Simulation summary

the reaction Al(CH3CH(CH2)CH3)3(g) + 3 Cu(P(CH3)3)Cp(g) → Cu3Al(s) + 3 CpH(g) + 3 CH3C(CH2)CH3(g) + 3 P(CH3)3(g) | ωB97M(2) with measured sublimation enthalpies and rev-vdW-DF2's formation energy of the solid (remark: the same calculation in ωB97M-V missed its lab check) | reaction enthalpy at 298 K 2.15 eV
the reaction TiCpCl3(g) + 7/2 SiH4(g) → TiSi2(s) + CpH(g) + 3/2 SiCl2(g) + 13/2 H2(g) | ωB97M-V with measured sublimation enthalpies and rev-vdW-DF2's formation energy of the solid (remark: this method missed its lab check) | reaction enthalpy at 298 K 1.73 eV
the reaction Ir(CH2CHCH2)(CO)3(g) → Ir(s) + 3/2 C2H2(g) + 3 CO(g) + H2(g) | ωB97M-V with measured sublimation enthalpies (remark: this method missed its lab check) | reaction enthalpy at 298 K 4.03 eV
reaction Pt(MeCp)(CH3)3(g) + 9 HCOOH(g) → Pt(s) + 18 CO(g) + 17 H2(g) | ωB97M(2) with measured sublimation enthalpies (remark: the same calculation in ωB97M-V missed its lab check) | reaction enthalpy at 298 K 13.22 eV
reaction 5 Ti(CH3)2Cp2(g) + 9 SiH2Cl2(g) → Ti5Si3(s) + 10 CpH(g) + 6 SiHCl3(g) + 10/3 CH3CH2CH3(g) + 8/3 H2(g) | CCSD(T) with measured sublimation enthalpies and rev-vdW-DF2's formation energy of the solid | reaction enthalpy at 298 K 0.86 eV
reaction Ni(CH2CHCH2)2(g) + 2 SiH2I2(g) → NiSi(s) + SiI4(g) + 2 C2H4(g) + C2H2(g) + 2 H2(g) | ωB97M-V with measured sublimation enthalpies and rev-vdW-DF2's formation energy of the solid (remark: this method missed its lab check) | reaction enthalpy at 298 K -0.20 eV
reaction MoO2(acac)2(g) + 3 H2O(g) → Mo(s) + 7/2 C2H4(g) + 3 HCHO(g) + 3 O2(g), acac: acetylacetonate | CCSD(T) with measured sublimation enthalpies | reaction enthalpy at 298 K 18.51 eV
the reaction MoF6(g) + 7 Si2Cl6(g) → MoSi2(s) + 21/2 SiCl4(g) + 3/2 SiF4(g) | CCSD(T) with measured sublimation enthalpies and rev-vdW-DF2's formation energy of the solid | reaction enthalpy at 298 K -12.00 eV
reaction Ni(dmap)2(g) + 3/2 [Al(CH3)2Cl]2(g) → NiAl(s) + 1/2 Al(dmap)(CH3)2(g) + 3/2 Al(dmap)Cl2(g) + 5 CH3(g), dmap: 1-dimethylamino-2-propoxide | ωB97M(2) with measured sublimation enthalpies and rev-vdW-DF2's formation energy of the solid (remark: the same calculation in ωB97M-V missed its lab check) | reaction enthalpy at 298 K 5.87 eV
the reaction Rh(EtCp)(chd)(g) + 7/2 N2H4(g) → Rh(s) + C6H6(g) + 7 HCN(g) + 9 H2(g), chd: 1,3-cyclohexadiene | ωB97M(2) with measured sublimation enthalpies (remark: the same calculation in ωB97M-V missed its lab check) | reaction enthalpy at 298 K 5.68 eV
WCl5(g) + 5/2 CH3CH2OH(g) → W(s) + 5/2 CH3CHO(g) + 5 HCl(g) | ωB97M(2) with measured sublimation enthalpies (remark: the same calculation in ωB97M-V missed its lab check) | reaction enthalpy at 298 K 2.10 eV
reaction Ni(CH2CHCH2)2(g) + 3 SiH3Cl(g) → NiSi2(s) + SiCl3CH2CHCH2(g) + CH3CHCH2(g) + 4 H2(g) | ωB97M-V with measured sublimation enthalpies and rev-vdW-DF2's formation energy of the solid (remark: this method missed its lab check) | reaction enthalpy at 298 K -3.87 eV
reaction Co(CH2CHCH2)(CO)3(g) + 1/2 CH3CH(CH3)OH(g) → Co(s) + 1/2 CH3C(CH3)O(g) + 3/2 CH2CCH2(g) + 3/2 CO2(g) | ωB97M-V with measured sublimation enthalpies (remark: this method missed its lab check) | reaction enthalpy at 298 K -0.13 eV
the reaction Sc(Me-amd)3(g) + SiH3Cl(g) → ScSi(s) + 3 C2H4(g) + 6 HCN(g) + 11/2 H2(g) + HCl(g), Me-amd: N,N'-dimethylacetamidinate | ωB97M-V with measured sublimation enthalpies and rev-vdW-DF2's formation energy of the solid (remark: this method missed its lab check) | reaction enthalpy at 298 K 13.01 eV
reaction 1/2 [CoCl2]2(g) + 5/4 Si2H6(g) → CoSi2(s) + 1/2 SiCl4(g) + 15/4 H2(g) | ωB97M-V with measured sublimation enthalpies and rev-vdW-DF2's formation energy of the solid (remark: this method missed its lab check) | reaction enthalpy at 298 K -3.82 eV
reaction 2 Ni(CH2CHCH2)Cp(g) + 2 SiHCl3(g) → Ni2Si(s) + 2 CpH(g) + SiCl2(g) + 3 C2H2(g) + 4 HCl(g) | ωB97M-V with measured sublimation enthalpies and rev-vdW-DF2's formation energy of the solid (remark: this method missed its lab check) | reaction enthalpy at 298 K 6.87 eV